Simulation summary

With DFT (PBEsol), we obtain for NaLiMnO₂ [I2₁2₁2₁, No. 24] a formation energy of -1.4 eV per atom.